r²SCAN run on Ti3Cu5 (#69) finished: energy of formation = -0.05 eV/atom
r2SCAN+rVV10 run on K2PdBr5 (#107) finished: energy of formation = -1.14 eV/atom
r²SCAN run on K3NpO4(O2) (#14) finished: energy of formation = -2.15 eV/atom
r2SCAN+rVV10 run on La3Y2Se6 (R-3m) finished: energy of formation = -2.18 eV/atom
r²SCAN run on cubic Rb2KScF6 finished: energy of formation = -3.56 eV/atom
r2SCAN+rVV10 run on cubic potassium hexachlorostannate(IV) finished: energy of formation = -1.79 eV/atom; vs experiment: formation enthalpy = -1518 kJ/mol (single crystal, 298 K)
r2SCAN+rVV10 run on CsGd2CuSe3S (Cmcm) finished: energy of formation = -1.78 eV/atom
r²SCAN run on Sr2PdAl6 (#164) finished: energy of formation = -0.34 eV/atom
r2SCAN+rVV10 run on Ca4PuTe5 (#139) finished: energy of formation = -1.82 eV/atom
r2SCAN+rVV10 run on TlPbAsF6 (#143) finished: energy of formation = -2.29 eV/atom
r²SCAN run on YHf2B6 (#191) finished: energy of formation = -0.90 eV/atom
r2SCAN+U run on Cu2Cl3 (#9) finished: energy of formation = -0.69 eV/atom
r2SCAN+U run on MgCr4O8 (#166) finished: energy of formation = -2.27 eV/atom
r²SCAN run on La2Mg6In3 (#189) finished: energy of formation = -0.29 eV/atom
r²SCAN run on K6TiF12 (#148) finished: energy of formation = -2.88 eV/atom
r²SCAN run on Sr2InHfO6 (P21/c) finished: energy of formation = -2.82 eV/atom
r²SCAN run on YMg2Ni9 (#166) finished: energy of formation = -0.23 eV/atom
r2SCAN+U run on Ca2Cr(PO4)2·2H2O (#2) finished: energy of formation = -2.36 eV/atom
r2SCAN+rVV10 run on Cs2AgPuCl6 (Fm-3m) finished: energy of formation = -2.12 eV/atom
r2SCAN+U run on Fe2V3Sb(PO4)6 (#1) finished: energy of formation = -2.34 eV/atom
r²SCAN run on Sr2Pd3ZnGa4 (#115) finished: energy of formation = -0.66 eV/atom
r²SCAN run on BaGaGe (#194) finished: energy of formation = -0.65 eV/atom
r2SCAN+U run on Ba2CoNbO6 (I4/mmm) finished: energy of formation = -2.76 eV/atom
r²SCAN run on CaSc4Cu5 (#123) finished: energy of formation = -0.21 eV/atom